We ran DFT-r2SCAN on Pb₂AlOsO₆ [R3̄] and found that its density is 10.25 g/cm³, its energy above competing phases is 85 meV/atom and its cohesive energy is 5.12 eV/atom.
When potassium manganese trichloride (KMnCl₃) [Pnma] is calculated with DFT-r2SCAN, the net magnetic moment is 0.00 μB per atom.
When Ti₆BeGe₂ [P6̄2m] is calculated with DFT-r2SCAN, the bulk modulus is 136 GPa.
We ran r2SCAN+rVV10 on Hf₂TaTc [P4mm] and found that its density is 14.19 g/cm³, its cohesive energy is 7.32 eV/atom and its states at Fermi level is 0.948 per eV per atom.
We ran DFT-PBE on half-Heusler lithium zinc arsenide and found that its net magnetic moment is 0.00 μB per atom.
We ran DFT-PBE on BaHf(BO₃)₂ [C2/c] and found that its net magnetic moment is 0.00 μB per atom.
We ran r2SCANh on GaTeI [Pnnm] and found that its volume is 37.9 Å³ per atom.
We ran r2SCAN+rVV10 on FrPbI₃ [Cmcm] (temperature: 200) and found that its lattice thermal conductivity along c at 200 K by the Boltzmann equation in r2SCAN is 0.95 W/(m K).